DFT results

film of Ag(111) on RhSi(110) (FeSi type) by r²SCAN+rVV10 → work of separation 2.22 J/m², work of adhesion (at most twice the metal's surface energy) 2.22 J/m², contact angle 38 degrees, spacing 1.86 Å
hexagonal WSe2(0001)/spinel Mg2GeO4(111) interface by r²SCAN+rVV10 → work of separation 0.44 J/m², shortest distance across 2.96 Å, interface dipole -0.43 eV
tetragonal HfO2(001)/trigonal Te(10-10) interface by r²SCAN+rVV10 → work of separation 0.32 J/m², shortest distance across 2.82 Å, interface dipole 0.43 eV
film of Ag(111) on Al-terminated Ti2AlC(0001) (211 MAX type) by r²SCAN+rVV10 → work of separation 2.36 J/m², work of adhesion (at most twice the metal's surface energy) 2.36 J/m², contact angle 25 degrees, spacing 2.21 Å
film of TiAl(101) on TiSi(110) (FeB type) by r²SCAN+rVV10 (remark: this method failed its lab check) → work of separation 3.04 J/m², work of adhesion (at most twice the metal's surface energy) 3.04 J/m², contact angle 61 degrees
cubic ZrO2(111)/cubic Mg2Sn(111) interface by r²SCAN+rVV10 → work of separation 0.75 J/m², shortest distance across 2.00 Å, interface dipole -0.12 eV
rhombohedral NiTiO3(0001)/cubic InAs(111)A interface by r²SCAN+rVV10 → work of separation 1.14 J/m², shortest distance across 2.26 Å, interface dipole -0.65 eV
hexagonal Ti(0001)/orthorhombic Si2N2O(110) interface by r²SCAN+rVV10 (remark: this method failed a lab check: work of separation) → work of separation 3.07 J/m²
film of In(101) on TiC(001) (rock salt type) by r²SCAN+rVV10 → work of separation 1.75 J/m², work of adhesion (at most twice the metal's surface energy) 1.03 J/m², contact angle 0 degrees, spacing 2.34 Å
cubic TiN(100)/rhombohedral InSe(0001) interface by r²SCAN+rVV10 (remark: this method failed a lab check: work of separation) → work of separation 0.52 J/m²
film of Ta(110) on Ta2C(01−11) (anti-CdI2 type) by r²SCAN+rVV10 → work of separation 4.52 J/m², work of adhesion (at most twice the metal's surface energy) 4.52 J/m², contact angle 55 degrees, spacing 2.13 Å
tetragonal NbTe4(100)/hexagonal Cr2AlC(0001) interface by r²SCAN+rVV10 → work of separation 2.37 J/m², shortest distance across 2.47 Å, contact potential 0.08 eV